Simulation summary

| compound | space group | case | theory | result |
|---|---|---|---|---|
| Mn3Fe3Ni4 | P4/mmm | +3.6% uniaxial strain along [110] | PET-OMat-S (machine-learned potential) | volume 11.3 Å³ per atom |
| orthorhombic Ge2ZrNbO6 | Pmm2, no. 25 | - | PBEsol | density 5.259 g/cm³; mean distance to the nearest neighbour 1.987 Å; lattice constant a 3.966 Å; lattice constant b 7.975 Å; lattice constant c 4.247 Å; mean distance from the Nb site to its 5 nearest neighbours 1.981 Å |
| YB6 | Pm-3m | - | PBEsol | volume 9.7 Å³ per atom |
| hexagonal Ba2Mn2Sb2O | P63/mmc, no. 194 | uniaxial strain ∥ [0001]: -1% | PBE | mean transverse strain 0.214 % |